Simulation summary

[revTPSS] orthorhombic MgAgO2 [Cmmm]: average DOS within approximately ±0.4 eV of the Fermi level = 0.267 states/eV per atom
[PBEsol] trigonal TaWC [P-3m1], tantalum-site niobium (site 2 of 2), 6.25% Nb-doped: average DOS within approximately ±0.4 eV of the Fermi level = 0.351 states/eV per atom
[HSE06] Y2Co2Zn [P4/mbm], Ga substituting for Zn, 1 in 6 (remark: doubtful: it relaxed to a cell whose proportions differ from the given one's by over 8%): average DOS within approximately ±0.4 eV of the Fermi level = 0.405 states/eV per atom, spin polarization ratio near the Fermi energy = 7.41 %, total magnetization of the cell = 10.52 μB, maximum spin magnetic moment on a single atom = 1.744 μB
[HSE06] AuGa [Pnma], Al substituting for Ga, 1 in 16 (remark: doubtful: it relaxed to a cell whose proportions differ from the given one's by over 8%): average DOS within approximately ±0.4 eV of the Fermi level = 0.217 states/eV per atom
[WC] orthorhombic HfNb2VO8 [Cmmm], oxygen-site chlorine (next to 1 Hf and 2 Nb), 1/16 substitution: average DOS within approximately ±0.4 eV of the Fermi level = 0.310 states/eV per atom, spin polarization ratio near the Fermi energy = 91.67 %, total magnetization of the cell = 5 μB, maximum spin magnetic moment on a single atom = 2.047 μB
[r2SCAN] monoclinic Zr2TeSe3 [Cm]: average DOS within approximately ±0.4 eV of the Fermi level = 0.302 states/eV per atom, Hill shear modulus = 21.27 GPa, Young's modulus (Voigt–Reuss–Hill average) = 54.68 GPa, maximum zone-centre phonon frequency ω_max of the modelled cell = 242.2 cm^-1, alloy formation enthalpy from the C2/m parent compounds ZrTe2 and ZrSe2 = 54.46 meV per atom, VRH Poisson's ratio = 0.285
[PBEsol] hexagonal columbium carbide [P-6m2]: average DOS within approximately ±0.4 eV of the Fermi level = 0.751 states/eV per atom, Hill shear modulus = 107.5 GPa, Young's modulus (Voigt–Reuss–Hill average) = 286.7 GPa, C11 = 481.9 GPa, C12 = 177.1 GPa, C13 = 143.5 GPa [lab value: NbC (Fm-3m): Young's modulus = 580 GPa; NbC (cubic, Fm-3m): shear modulus = 200 GPa (293 K)]
[rVV10] trigonal Ti3S5Te [P3m1], tellurium-site antimony, 1/4 substitution: average DOS within approximately ±0.4 eV of the Fermi level = 0.440 states/eV per atom
[r2SCAN] tetragonal Fe3Al4 [I4/mmm]: average DOS within approximately ±0.4 eV of the Fermi level = 0.575 states/eV per atom, spin polarization ratio near the Fermi energy = -31.91 %, maximum spin magnetic moment on a single atom = 2.262 μB
[rev-vdW-DF2] tetragonal Ba4SrAu5 [P4/mmm], gold-site cadmium (site 1 of 3), 20% Cd-doped: average DOS within approximately ±0.4 eV of the Fermi level = 0.736 states/eV per atom
[PBEsol] tetragonal La12Y3In [P4/mmm], neutral lanthanum-on-yttrium antisite defect (site 1 of 2), 32 atoms per supercell: average DOS within approximately ±0.4 eV of the Fermi level = 1.425 states/eV per atom
[r2SCAN] MoWPd4 [Pmmn]: average DOS within approximately ±0.4 eV of the Fermi level = 0.588 states/eV per atom